Calculated properties

CuPO4 (Cc) by r2SCAN+rVV10 -> ΔHf -1.58 eV/atom
Nd₃Si₂O₈Cl (C2/c, monoclinic) by DFT (r2SCAN) -> K0 118 GPa
CaLa₂Pd₄Ga₂ (C2/m, monoclinic) by DFT (r2SCAN) -> Re εr at 633 nm wavelength -5.2, optical dielectric constant (imaginary part, 633 nm) 13
MgFe2Pt9 (P4/mmm) by DFT (r2SCAN) -> electron occupation of the 3d subshell per iron atom 6.4, EF-referenced center of mass of the occupied Fe 3d partial DOS -4.17 eV, electron occupation of the 5d subshell per platinum atom 9.0, EF-referenced center of mass of the occupied Pt 5d partial DOS -3.55 eV